DFT results

## Pt_5/TiN(100) (clean surface), unreacted on the surface
PBEsol results
remark: the same calculation in r2SCAN+rVV10 missed its lab check; a larger cell may hold a lower, longer shape
energy of the heaped or upright form less the flat-lying form: -0.67 eV

## a 3-atom Pd cluster on bare α-Al2O3(0001), unreacted with the surface
PBEsol results
remark: the same calculation in r2SCAN+rVV10 missed its lab check; the heaped form may be barely stable, or a saddle; the flat form isn't level
energy of the heaped or upright form less the flat-lying form: 0.33 eV

## 4-atom Mo nucleus on low-cristobalite SiO2(101) covered with 4.9 Si-CH3 moieties per nm², unreacted on the surface
HSE06+D3(BJ)//r²SCAN+rVV10 results
remark: the same calculation in r2SCAN+rVV10 missed its lab check
energy of the heaped or upright form less the flat-lying form: -0.39 eV